Calculated properties

Within r²SCAN+U+rVV10, rhombohedral Cs3Rb3MnCl8 (R-3m) is found to have an electron density of states mass of 0.33 m_e, an effective density of conduction states at 300 K of 4.7e+18 per cm³, a distance to the next conduction band of its spin of 1.35 eV, a distance to the conduction bottom of the other spin of 0.18 eV, a hole density of states mass of 17 m_e and an effective density of valence states at 300 K of 1.7e+21 per cm³.
Within DFT-r2SCAN, LaGd3V4O16 (C222) is found to have an electron density of states mass of 0.92 m_e, an effective density of conduction states at 300 K of 2.2e+19 per cm³, a distance to the next conduction band of its spin of 0.32 eV, a distance to the conduction bottom of the other spin of 0.03 eV, a hole mass of 4.6 m_e and a hole density of states mass of 8.1 m_e.
triclinic C8H16Mn3N6O16 (P-1) was studied in r²SCAN+U+rVV10, where its electron density of states mass equals 6.2 m_e, its effective density of conduction states at 300 K equals 3.8e+20 per cm³, its distance to the next conduction band of its spin equals 0.02 eV, its distance to the conduction bottom of the other spin equals 0.02 eV, its hole mass equals 7.1 m_e and its hole density of states mass equals 4.2 m_e.
Within r²SCAN+U, orthorhombic K2UI5 (Pnma) is found to have an electron density of states mass of 2.7 m_e, an effective density of conduction states at 300 K of 1.1e+20 per cm³, a distance to the next conduction band of its spin of 0.00 eV, a distance to the conduction bottom of the other spin of 0.64 eV, a hole mass of 30 m_e and a hole density of states mass of 13 m_e.
Within DFT-r2SCAN, rhombohedral KLu(SO4)2 (R-3) is found to have an electron density of states mass of 0.51 m_e, an effective density of conduction states at 300 K of 9e+18 per cm³, a distance to the next conduction band of 0.60 eV, a hole mass of 6.2 m_e, a hole density of states mass of 11 m_e and an effective density of valence states at 300 K of 9.7e+20 per cm³.
rhombohedral Ba8PN3Br4 (R-3m) was studied in r²SCAN+rVV10, where its electron density of states mass equals 1.3 m_e, its effective density of conduction states at 300 K equals 3.6e+19 per cm³, its distance to the next conduction band equals 0.00 eV, its hole mass equals 3.7 m_e, its hole density of states mass equals 5.1 m_e and its effective density of valence states at 300 K equals 2.9e+20 per cm³.
Within DFT-r2SCAN, rhombohedral ScSbO3 (R3m) is found to have an electron density of states mass of 1.3 m_e, an effective density of conduction states at 300 K of 3.7e+19 per cm³, a distance to the next conduction band of 1.23 eV, a hole mass of 2.3 m_e, a hole density of states mass of 11 m_e and an effective density of valence states at 300 K of 9.5e+20 per cm³.
orthorhombic K2Np2O7 (Imma) was studied in DFT-r2SCAN, where its electron density of states mass equals 2.2 m_e, its effective density of conduction states at 300 K equals 8.1e+19 per cm³, its distance to the next conduction band of its spin equals 0.02 eV, its distance to the conduction bottom of the other spin equals 0.09 eV, its hole density of states mass equals 23 m_e and its effective density of valence states at 300 K equals 2.8e+21 per cm³.
Within DFT-r2SCAN, monazite-type samarium phosphate is found to have an electron density of states mass of 1.6 m_e, an effective density of conduction states at 300 K of 5.3e+19 per cm³, a distance to the next conduction band of 0.00 eV, a hole mass of 4.4 m_e, a hole density of states mass of 5.2 m_e and an effective density of valence states at 300 K of 3e+20 per cm³.
Within r²SCAN+U+rVV10, KVCl3 (P63/mmc) is found to have an electron density of states mass of 11 m_e, an effective density of conduction states at 300 K of 8.9e+20 per cm³, a distance to the next conduction band of its spin of 0.00 eV, a hole mass of 8.6 m_e, a hole density of states mass of 12 m_e and an effective density of valence states at 300 K of 1e+21 per cm³.
Within r²SCAN+U, triclinic MnSb3(PO4)6 (P1) is found to have an electron density of states mass of 9.2 m_e, an effective density of conduction states at 300 K of 7e+20 per cm³, a distance to the next conduction band of its spin of 0.94 eV, a distance to the conduction bottom of the other spin of 1.01 eV, a hole density of states mass of 15 m_e and an effective density of valence states at 300 K of 1.4e+21 per cm³.
Within DFT-r2SCAN, triclinic Cs2GeP4O13 (P-1) is found to have an electron density of states mass of 0.80 m_e, an effective density of conduction states at 300 K of 1.8e+19 per cm³, a distance to the next conduction band of 0.06 eV, a hole mass of 40 m_e, a hole density of states mass of 15 m_e and an effective density of valence states at 300 K of 1.5e+21 per cm³.
huebnerite manganese tungstate was studied in r²SCAN+U, where its electron density of states mass equals 4.9 m_e, its effective density of conduction states at 300 K equals 2.7e+20 per cm³, its distance to the next conduction band of its spin equals 0.03 eV, its hole mass equals 5.1 m_e, its hole density of states mass equals 8.7 m_e and its effective density of valence states at 300 K equals 6.5e+20 per cm³.
Within DFT-r2SCAN, orthorhombic rubidium metatitanate (Cmcm) is found to have an electron density of states mass of 2.3 m_e, an effective density of conduction states at 300 K of 9e+19 per cm³, a distance to the next conduction band of 0.60 eV, a hole mass of 3.7 m_e, a hole density of states mass of 9.6 m_e and an effective density of valence states at 300 K of 7.5e+20 per cm³.
Within r²SCAN+rVV10, C14H19N3O3 (P-1) is found to have an electron density of states mass of 7.9 m_e, an effective density of conduction states at 300 K of 5.6e+20 per cm³, a distance to the next conduction band of 0.05 eV, a hole mass of 12 m_e, a hole density of states mass of 12 m_e and an effective density of valence states at 300 K of 9.9e+20 per cm³.
orthorhombic LiNiIrO4 (Imma) was studied in r²SCAN+U, where its electron density of states mass equals 0.94 m_e, its effective density of conduction states at 300 K equals 2.3e+19 per cm³, its distance to the next conduction band of its spin equals 0.09 eV, its distance to the conduction bottom of the other spin equals 2.52 eV, its hole mass equals 1.6 m_e and its hole density of states mass equals 1.4 m_e.
CsTi2(PO3F)2(PO4)F2 (P2/c) was studied in DFT-r2SCAN, where its electron density of states mass equals 7.4 m_e, its effective density of conduction states at 300 K equals 5e+20 per cm³, its distance to the next conduction band equals 0.00 eV, its hole mass equals 4.1 m_e, its hole density of states mass equals 5.5 m_e and its effective density of valence states at 300 K equals 3.2e+20 per cm³.
orthorhombic tungsten hexafluoride was studied in r²SCAN+rVV10, where its electron density of states mass equals 16 m_e, its effective density of conduction states at 300 K equals 1.6e+21 per cm³, its distance to the next conduction band equals 0.00 eV, its hole mass equals 13 m_e, its hole density of states mass equals 13 m_e and its effective density of valence states at 300 K equals 1.2e+21 per cm³.
Within r²SCAN+rVV10, monoclinic Zn2Sn2Sb3P (C2) is found to have an electron density of states mass of 0.14 m_e, an effective density of conduction states at 300 K of 1.3e+18 per cm³, a distance to the next conduction band of 0.34 eV, a hole mass of 0.23 m_e, a hole density of states mass of 0.45 m_e and an effective density of valence states at 300 K of 7.5e+18 per cm³.
Within r²SCAN+rVV10, monoclinic C4H2Cl2N4O3 (P2_1/c) is found to have an electron density of states mass of 15 m_e, an effective density of conduction states at 300 K of 1.4e+21 per cm³, a distance to the next conduction band of 0.00 eV, a hole mass of 15 m_e, a hole density of states mass of 12 m_e and an effective density of valence states at 300 K of 1e+21 per cm³.
orthorhombic CsLiPuSe3 (Cmcm) was studied in r²SCAN+rVV10, where its electron density of states mass equals 9.9 m_e, its effective density of conduction states at 300 K equals 7.8e+20 per cm³, its distance to the next conduction band of its spin equals 0.00 eV, its hole mass equals 1.7 m_e, its hole density of states mass equals 3.8 m_e and its effective density of valence states at 300 K equals 1.9e+20 per cm³.
Within r²SCAN+rVV10, triclinic C13H13N5O6 (P-1) is found to have an electron density of states mass of 7.4 m_e, an effective density of conduction states at 300 K of 5e+20 per cm³, a distance to the next conduction band of 0.05 eV, a hole mass of 5.5 m_e, a hole density of states mass of 7.2 m_e and an effective density of valence states at 300 K of 4.9e+20 per cm³.
Within r²SCAN+rVV10, FrCu3SeS (P3m1) is found to have an electron density of states mass of 1.3 m_e, an effective density of conduction states at 300 K of 3.6e+19 per cm³, a distance to the next conduction band of 0.51 eV, a hole mass of 0.94 m_e, a hole density of states mass of 1.6 m_e and an effective density of valence states at 300 K of 5.1e+19 per cm³.
monoclinic K2BaCd2O4 (C2/m) was studied in DFT-r2SCAN, where its electron density of states mass equals 0.52 m_e, its effective density of conduction states at 300 K equals 9.5e+18 per cm³, its distance to the next conduction band equals 2.49 eV, its hole mass equals 4.3 m_e, its hole density of states mass equals 8.2 m_e and its effective density of valence states at 300 K equals 5.9e+20 per cm³.
Within DFT-r2SCAN, monoclinic Rb4K2Be2O5 (C2/m) is found to have an electron density of states mass of 0.42 m_e, an effective density of conduction states at 300 K of 6.8e+18 per cm³, a distance to the next conduction band of 1.84 eV, a hole mass of 12 m_e, a hole density of states mass of 8.9 m_e and an effective density of valence states at 300 K of 6.6e+20 per cm³.
Within DFT-r2SCAN, tetragonal BaSrMg2F8 (I-4) is found to have an electron density of states mass of 0.53 m_e, an effective density of conduction states at 300 K of 9.8e+18 per cm³, a distance to the next conduction band of 1.80 eV, a hole mass of 11 m_e, a hole density of states mass of 20 m_e and an effective density of valence states at 300 K of 2.2e+21 per cm³.
Within r²SCAN+rVV10, triclinic C20H8F10O4 (P-1) is found to have an electron density of states mass of 3.9 m_e, an effective density of conduction states at 300 K of 2e+20 per cm³, a distance to the next conduction band of 1.44 eV, a hole mass of 3.5 m_e, a hole density of states mass of 4.5 m_e and an effective density of valence states at 300 K of 2.4e+20 per cm³.
Within DFT-r2SCAN, triclinic Ga2O(PO4) (P-1) is found to have an electron density of states mass of 2.2 m_e, an effective density of conduction states at 300 K of 8.1e+19 per cm³, a distance to the next conduction band of 1.07 eV, a hole mass of 4.8 m_e, a hole density of states mass of 8.7 m_e and an effective density of valence states at 300 K of 6.4e+20 per cm³.
Within r²SCAN+U, UTaO5 (P2221) is found to have an electron density of states mass of 3.3 m_e, an effective density of conduction states at 300 K of 1.5e+20 per cm³, a distance to the next conduction band of its spin of 0.00 eV, a hole mass of 19 m_e, a hole density of states mass of 14 m_e and an effective density of valence states at 300 K of 1.3e+21 per cm³.
NiAsO2 (P1) was studied in r²SCAN+U, where its electron density of states mass equals 4.8 m_e, its effective density of conduction states at 300 K equals 2.6e+20 per cm³, its distance to the next conduction band of its spin equals 0.66 eV, its hole mass equals 3.1 m_e, its hole density of states mass equals 6.1 m_e and its effective density of valence states at 300 K equals 3.8e+20 per cm³.
Tl2Cu2Hf3Se8 (C2/m) was studied in r²SCAN+rVV10, where its electron density of states mass equals 1.0 m_e, its effective density of conduction states at 300 K equals 2.5e+19 per cm³, its distance to the next conduction band equals 0.04 eV, its hole mass equals 0.52 m_e, its hole density of states mass equals 1.7 m_e and its effective density of valence states at 300 K equals 5.6e+19 per cm³.
Li4MgReO6 (C2) was studied in DFT-r2SCAN, where its electron density of states mass equals 7.4 m_e, its effective density of conduction states at 300 K equals 5e+20 per cm³, its distance to the next conduction band of its spin equals 0.11 eV, its hole mass equals 11 m_e, its hole density of states mass equals 14 m_e and its effective density of valence states at 300 K equals 1.3e+21 per cm³.